Computed values

crystal  space group  case  theory  result
Ge3Pd4Si  P21/m  gold on the palladium site (Au_Pd) (site 2 of 4), 6.25% Au  DFT (PBEsol)  density of states within about 0.4 eV of the Fermi level 0.287 states/eV per atom
BiSbTe3  C2/m  sheet, 2 layers  PET-OMAD-S+D3(BJ) (machine-learned potential)  cleavage energy 0.76 J/m2
PtNi3Si4  Pm  -  DFT (PBE)  lattice constant a 5.286 Å; lattice constant b 3.425 Å; lattice constant c 5.762 Å; β of the conventional cell 90.21 °
C5HfTa7  R3m  -  r2SCAN meta-GGA  density of states within about 0.4 eV of the Fermi level 0.389 states/eV per atom
MoGeSi  I4mm  -  DFT (PBEsol)  lattice constant a 3.244 Å; lattice constant c 8.005 Å
Al2AsP  P3m1  (11-20) surface, 6.0 Å film  PBE+D2  electron affinity 4.46 eV
CNTaW  Pmm2  -  DFT (PBE)  energy of formation -0.55 eV/atom
SrCdSnH2  P3m1  (11-20) surface, 7.1 Å film  DFT (PBEsol)  electron affinity 3.74 eV
LuN  I4/mmm  hafnium on the lutetium site (Hf_Lu), under -0.8% of biaxial strain in the (001) plane, 6.25% Hf  DFT (PBEsol)  lattice constant a 3.296 Å; lattice constant c 4.687 Å; mean distance from the doped site to its 6 nearest neighbours 2.259 Å; change in volume per atom -0.572 %
Si4Ti3W  Pmm2  scandium on the titanium site (Sc_Ti) (site 1 of 3), 1 in 12  DFT-LDA  density of states within about 0.4 eV of the Fermi level 0.609 states/eV per atom
PbMgO2  P4/nmm  (100) surface, 6.4 Å film  PBE+D3  electron affinity 3.35 eV
Al2GaSe5TeTl3  Cm  -  SevenNet-0+D3(BJ) (machine-learned potential)  volume 28.4 Å³/atom